| Crystal | Symmetry | System | Theory | Remark | Result |
|---|---|---|---|---|---|
| bare NiAl(110) | - | ordered monolayer of the amine C10H6F17N (R-NH2 → RNH2*, R = 1H,1H,2H,2H-perfluorodecyl), 2.47 molecules per nm², 2 per cell | r2SCAN+rVV10 on rev-vdW-DF2 geometries | not checked against measurements | ΔE_rxn per molecule (vs uncoated surface + gas, negative if favourable) -1.84 eV; substrate workfunction (WF) before SAM deposition 4.86 eV |
| beta-Ga2O3 | C2/m | C on O's site next to Sn on Ga's site, charge 0, spin 1/2, on the Ga site with 6 O at a mean 2.00 Å and the O site with 3 Ga at a mean 1.87 Å, about Cs symmetry, nucleus: C with 2 Ga at 1.87 Å and 1 Sn at 2.01 Å, part of the defect and with the most spin | HSE06 | this charge is never the stable one | isotropic ¹³C hyperfine coupling constant 84.5 MHz; ¹³C anisotropic hyperfine parameter b (A∥ = a + 2b) 70.7 MHz; integrated spin magnetization in the atom's Voronoi volume 0.819 electrons; s contribution to the site's PAW-sphere spin magnetisation 0.026 electrons; p-projected spin magnetization within the atom's PAW sphere 0.401 electrons |
| W substituting for Si at the Σ5 (310)[001] symmetric tilt grain boundary in fluorite NiSi2 | - | one solute atom per 0.92 nm² | PBEsol | not checked against measurements; may depend strongly on the coverage; the fracture surfaces are metastable; the cut leaves faces that lie above the crystal's plain ones | solute-induced change in the work of separation per solute atom in the Rice-Wang model, lowest-energy site on either fracture surface (negative = embrittling) 0.27 eV |
| TiN(111) with a full layer of O on the sites of the next N layer and H on one O in three | - | band of the O-H stretch of OH bonded to three Ti (one mode per cell) at the reacting site before the step O-H* + SiMe3(NMe2) → O-SiMe3* + HNMe2, simulation cell of 0.9 nm² | rev-vdW-DF2 | not checked against measurements; an idealized termination | surface-normal component of the infrared intensity per cell 35 km/mol |
| gaseous SiMe | - | name: methylsilicon | binary-encounter-Bethe (BEB) theory on G0W0 levels//ωB97X-D3(BJ) | this method missed its lab check | peak electron-impact total ionization cross section (TICS) 7.65 Å² |
| W substitution for Mo at the (114)[1-10] symmetric tilt GB in C11b-type MoSi2 | - | 0.81 nm² per solute atom | PBEsol | not checked against measurements | solute segregation energy to the energetically preferred site from a substitutional site in bulk MoSi2 (negative if bound) 0.01 eV |
| baddeleyite (O2Zr) | - | tungsten substituting for zirconium, charge 0, spin 1, about C1 symmetry, nucleus: O with 1 W at 2.12 Å and 3 Zr at 2.15 to 2.26 Å, 2.12 Å from the atom with the most spin | HSE06 | - | ¹⁷O A_iso -0.27 MHz; electron–nuclear dipolar coupling constant T for ¹⁷O (A∥ = A_iso + 2T) -2.72 MHz; CQ(¹⁷O) -1.97 MHz; EFG asymmetry parameter η 0.24; integrated spin magnetization in the atom's Voronoi volume 0.058 electrons; p-projected spin magnetization within the atom's PAW sphere 0.014 electrons |
| O dangling bond (backed by one Si) near the interface of SiO2 on 3C-SiC(001) | - | a-SiO2 side of interface 1, d = 3.6 Å | HSE06 | one site in one model; its depth differs with its charge | net spin magnetic moment in charge state -1 0.00 μB; shortest bond distance from the O atom, to a neighbouring Si, charge state -1 1.591 Å; IAO atomic charge of O for the defect in charge state -1 -0.97 e |
| amorphous mixed oxide of indium, gallium and zinc in the atomic proportions 1:4:1 | - | O atom (bonded to 3 Ga; 3.60 Å from the defect) at interstitial H (charge -1; as H on metal; nearest metals Ga at 1.7 Å, Ga at 1.8 Å, Ga at 2.7 Å, Ga at 2.9 Å and Zn at 3.2 Å) | r2SCAN | not checked against measurements; a learned potential made the glass; usually not the lowest form at this charge; without the cell's charged background, about 0.2 eV higher per unit of positive charge; with the core hole its sign may differ | initial-state ΔBE(O 1s) vs. the O mean in the defect-free film -0.16 eV; initial-state contribution to the O 1s binding energy shift, referenced to the same atom with no defect present -0.34 eV |
| Ir migration in bulk fcc Rh | - | - | PBEsol | the same calculation in r2SCAN missed its lab check | energy of substitutional Ir relative to the lowest-energy Ir configuration there 0.00 eV; energy of the Ir_Rh–V_Rh pair relative to the most stable Ir state there 2.02 eV |
| S-doped GaAlAs2 (P-4m2, 1.56% of As sites substituted, 3.4×10²⁰ cm⁻³) | - | ordered alloy, periodic dopants in charge state q = 0, undoped lattice parameters from r2SCAN, w/o SOC | r2SCAN | not checked against measurements | cell volume times rms matrix element of the dopant potential between conduction states separated by 1.11 Å⁻¹ and lying 0.00 eV from the band edge 130 eV Å³ |
| reaction Ir(cod)(Cp)* → Ir(cod)* + (Cp)* on Ir(111) precovered with 1.2 (Cp) per nm² | - | 1.61 nm² cell, cod: 1,5-cyclooctadiene | harmonic transition-state theory on RPBE//rev-vdW-DF2 | any barrier to entering the layer is left out; DFT didn't follow the whole path; may be too fast, as any rise to the separated fragments isn't counted | common logarithm of the reaction probability per surface collision from the gas phase at 300 °C, layer blocking not included -22.5 |
| reaction Co(tmeda)Cl2* → Co(CH3N(CH2)CH2CH2N(CH3)CH3)Cl2* + H* on Co/Si-terminated CoSi(100) precovered with 3.8 I per nm² | - | 1.56 nm² cell, tmeda: tetramethylethylenediamine | optB88-vdW//rev-vdW-DF2 | the same calculation in rev-vdW-DF2 missed its lab check on clean surfaces' barriers; the search may have missed a lower arrangement of the layer; any barrier to entering the layer is left out | Ea,app (from the gas-phase reactant) -1.21 eV |
| rhombohedral Bi2Se3 | R-3m, rhombohedral | interstitial carbon | DD-RSH-CAM | a lower state may be missing; this method missed its lab check on levels | zero-phonon line energy E_ZPL for capture of a hole by the defect with charge +3 0.45 eV; Franck–Condon relaxation energy on hole trapping by the +3 charge state 0.32 eV; average phonon energy for hole capture in charge state +3 25 meV; lower limit of the Huang-Rhys parameter for hole capture at q = +3 12.6; crossing-point barrier for nonradiative multiphonon hole capture by the center in charge state +3 0.01 eV |
| MgO | - | sodium substituting for magnesium neighboring lithium substituting for magnesium, minimum-energy configuration at every charge state | DD-r2SCAN | the supercell may bias an open shell's anisotropy; not checked against measurements | lowest eigenvalue of the elastic dipole tensor in charge state 0 (positive for lattice expansion) 4.4 eV; intermediate principal elastic dipole component, charge 0 (sign convention: positive = expansive) 6.5 eV; highest principal component of the elastic dipole tensor, P_max (charge state 0, positive for expansion of the host) 11.0 eV |
| gas-phase proton-transfer reaction RhF6 + CH3SH → Rh(CH3S)F5 + HF | - | - | PBE0-D3(BJ)//ωB97X-D3(BJ) | the same calculation in ωB97M-V missed its lab check on activation energies; DFT didn't confirm the whole path | ΔH≠ at T = 298 K, quartet spin surface, step 2 of 2, relative to separated reactants -177.6 kJ mol⁻¹ |
| 4-layer GaSe in the AbbA-BaaB-AccA-CaaC stacking order | - | stacking written from the bottom layer up, anion sites capitalized | rev-vdW-DF2 | not checked against measurements | electrostatic potential offset of layer 2 relative to layer 1 (averaged over each layer's atoms, layers labelled from the bottom) 12.7 mV; electrostatic potential offset of layer 3 relative to layer 2 (averaged over each layer's atoms, layers labelled from the bottom) -24.7 mV; electrostatic potential offset of layer 4 relative to layer 3 (averaged over each layer's atoms, layers labelled from the bottom) -11.4 mV |
| uncoated GaN(10-10) substrate | - | ordered monolayer of the carboxylic acid C5H10O2 (R-COOH → RCOO* + H*, R = butyl, H* on a surface anion), surface density 3.04 molecules per nm², 1 in each cell | r2SCAN+rVV10 on rev-vdW-DF2 geometries | not checked against measurements | ΔE_rxn per molecule (vs uncoated surface + gas, negative if favourable) -4.02 eV |
| Si in place of an interfacial Ru atom in the RuAl(110)/Ti(0001) coincidence cell | - | lowest-energy site, 1 solute per 1.26 nm², 10:18 coincidence of surface cells, 5.3° rotation, Ti strained -2.2% and -4.2% | r2SCAN | an idealized interface, with no sites tried inside the Ti | distance between the silicon solute and its closest ruthenium neighbor 2.55 Å; distance between the silicon solute and its closest aluminum neighbor 2.56 Å; q_Bader of the Si solute -0.85 e; Voronoi atomic volume of segregated Si 14.0 Å3 |
| N on O's site with added H near the interface of amorphous Al2O3 on ZnO(11-20) | - | 2.3 Å deep in ZnO, measured from interface 1 | TASK | one site in one model; one charge is only metastable; the passivant doesn't stay bonded at the defect; the same calculation in HSE06 missed its lab check | Fermi level position above the ZnO VBM where the stable charge state changes between +3 and +2 -0.23 eV; Fermi level position above the ZnO VBM where the stable charge state changes between +2 and +1 -0.28 eV |
| Si | - | substitutional tungsten, defect charge -1, spin magnetic moment 1 μB | HSE06 | from a small supercell, whose images affect the defect strongly; the force constants are rough | on-site force constant of W along the softest direction 17.6 eV/Å²; on-site IFC of W (intermediate axis) 19.8 eV/Å²; on-site IFC of W (stiffest axis) 19.8 eV/Å² |
| bare monoclinic HfO2(-111) | - | C atom (bonded to H, 2 C and Zr; one of 5 alike) of intact adsorbed ZrCp(NMe2)3, coverage 0.76 per nm² | PBEsol ΔSCF on r2SCAN+rVV10 geometries | not checked against measurements | C 1s ΔBE relative to C bonded to H, 2 C and Zr in gaseous CpZr(NMe2)3 -0.06 eV |
| Mo3Si | Pm-3n | free-standing 0.78 nm diameter [100] nanowire, 16 atoms per repeat, as Mo12Si4 | PBEsol on rescaled r2SCAN geometries | not checked against measurements | per-atom excess energy E_exc vs. bulk (0 K) 1.526 eV/atom; excess energy normalized by the nominal surface area at 0 K 3.30 J/m² |
| orthorhombic (Pca2_1) Hf0.5Zr0.5O2(001) ferroelectric capacitor with Ta-terminated TaN(111) electrodes at zero bias | - | t = 8 cation layers, ordered alloy, B1 TaN strain-matched to the film, abrupt monodomain model, P = 0 for cubic fluorite, 1/2 excess N per outermost cation at the top interface, P pointing from bottom to top | HSE06 band edges on the r2SCAN+rVV10 line-up | this method missed its lab check; an electrode reconstructed; the film became distorted at an interface | n-type Schottky barrier with polarisation pointing away from the interface 1.51 eV; EC − EF at the interface that the polarisation points towards 1.41 eV; Schottky barrier for holes ΦBp (P away from the contact) 4.24 eV; hole Schottky barrier height with polarization pointing toward the interface 4.34 eV |
| a shorted capacitor of wurtzite AlN (0001) between Al(111) electrodes | - | 8 cation planes thick, fcc Al strained to fit the film, abrupt single-domain model, polarized from bottom to top, with one N vacancy in the layer of cation plane 6 from the bottom, one per 58 Å², neutral cell, planes counted from the interface that the polarization points away from | r2SCAN+rVV10 | not checked against measurements; an electrode reconstructed | out-of-plane component of the cation–anion relative polar displacement for cation layer 1 0.55 Å; out-of-plane component of the cation–anion relative polar displacement for cation layer 2 0.56 Å; out-of-plane component of the cation–anion relative polar displacement for cation layer 3 0.56 Å; out-of-plane component of the cation–anion relative polar displacement for cation layer 4 0.56 Å; out-of-plane component of the cation–anion relative polar displacement for cation layer 5 0.57 Å; out-of-plane component of the cation–anion relative polar displacement for cation layer 6 0.62 Å |
| reactant complex of the gas-phase abstraction Rh(EtCp)(cod) + H → Rh(cyclo[CH2CH2CHCHCH2CHCHCH])(EtCp) + H2 | - | doublet; cod: 1,5-cyclooctadiene | ωB97X-D3(BJ) | - | entropy with respect to the infinitely separated reactants (298 K, 1 bar) -64.0 J/(mol K); total Hirshfeld charge of the reactant 1 fragment -0.02 e; Nα − Nβ on the first reactant fragment 0.03 |
| clean Ge(100)-p(2×2) surface with asymmetric dimers | - | Co atom (bonded to 7 C, and to Ge of the surface) of intact adsorbed CoCp(CO)2, coverage 0.78 × 10¹⁴ cm⁻² | r2SCAN ΔSCF on r2SCAN+rVV10 geometries | not checked against measurements; less sure, as electrons probably drifted into a level that the hole pulls down; less sure for a transition metal in a compound | Co 2p3/2 XPS binding-energy shift relative to the Co with 7 C neighbours in gas-phase CoCp(CO)2 -0.39 eV; final-state (screening) part of the Co 2p3/2 shift (relative to Co bonded to 7 C in gaseous CoCp(CO)2) -2.46 eV |
| amorphous oxide of Ga and Zn in the atomic ratio 1:5 | - | O atom (bonded to 4 Zn; 2.90 Å from the defect) at interstitial H (charge -1; as a hydroxyl; nearest metals Ga at 2.4 Å, Zn at 2.4 Å, Zn at 2.8 Å, Zn at 3.0 Å and Zn at 3.1 Å) | LAK on r2SCAN geometries | such values missed their lab check; a learned potential made the glass; metals trap two of the electrons, and in HSE06 such forms are almost never as stable as charge +1; includes a lasting rearrangement of the glass | C_Q(¹⁷O) 2.49 MHz |
| rutile TiO2 | P42/mnm | Ni on Ti's site, charge +1, spin 1/2, about C1 symmetry, nucleus: O with 1 Ni at 1.85 Å and 2 Ti at 2.19 to 2.24 Å, with the most spin | r2SCAN on HSE06 geometries | this charge is never the stable one; the ground state is unsure; in a test radical the isotropic part was over 25% off the all-electron value | ¹⁷O A_iso -93.6 MHz; electron–nuclear dipolar coupling constant T for ¹⁷O (A∥ = A_iso + 2T) -114 MHz |
| gaseous BCl2(NH2) | - | name: aminodichloroborane | G0W0@ωB97X-D3(BJ)//ωB97X-D3(BJ) | - | BE of occupied level 1 (levels counted from the highest, degeneracies grouped) 11.2 eV; BE of occupied level 2 (levels counted from the highest, degeneracies grouped) 11.6 eV; BE of occupied level 3 (levels counted from the highest, degeneracies grouped) 12.0 eV; BE of occupied level 4 (levels counted from the highest, degeneracies grouped) 12.4 eV; BE of occupied level 5 (levels counted from the highest, degeneracies grouped) 13.7 eV; BE of occupied level 6 (levels counted from the highest, degeneracies grouped) 14.2 eV |
| NNb | P-6m2, hexagonal | rhodium substituting for nitrogen, element-rich limits at μi = μi(pure element) or where a vacancy formation energy reaches zero, other compounds neglected | RPBE on r2SCAN geometries | not checked against measurements | defect formation energy of dissolved Rh, Nb-rich chemical potentials, bulk Rh reference 5.97 eV; defect formation energy of dissolved Rh, N-rich chemical potentials, bulk Rh reference 7.88 eV |
| amorphous oxide of In and Ga in the atomic ratio 3:1 | - | O atom (bonded to 3 In and 1 Ga; 2.91 Å from the defect) at an O vacancy holding two H (charge 0; as two H on metals; the missing O was bonded to 3 In and 1 Ga; nearest metals Ga at 2.1 Å, In at 2.2 Å, In at 2.2 Å, In at 2.3 Å and In at 3.6 Å) | LAK on r2SCAN geometries | such values missed their lab check; a learned potential made the glass | C_Q(¹⁷O) 1.35 MHz |